DFT results

1. α-PbO2-type tin dioxide (space group Pbcn, orthorhombic): r²SCAN electronic dielectric constant 4.21, lowest optical phonon frequency at Γ 144 cm⁻¹, highest optical phonon frequency for q → 0 including the nonanalytic term 743 cm⁻¹ [measured: SnO2 (rutile, P42/mnm): electronic permittivity 3.9]
2. InSb$_{2}$S$_{4}$Cl (space group C2/m, monoclinic): r²SCAN electronic dielectric constant 8.55